* fcc iridium (Fm-3m, No. 225), (331)-oriented surface: r²SCAN work function 5.1 eV; vs measured: Ir (fcc (A1), Fm-3m): work function = 5.4 eV